r2SCAN+rVV10 predicts that In2SSnTe2 [#156] (on the lattice of In2GeSTe2) has a DOS within ~0.2 eV of EF of 0.425 states/eV per atom.
HSE12s predicts that Cu4Si2Ti3 [#189] (on the lattice of Ti3Cu4Ge2) has a DOS within ~0.2 eV of EF of 0.387 states/eV per atom.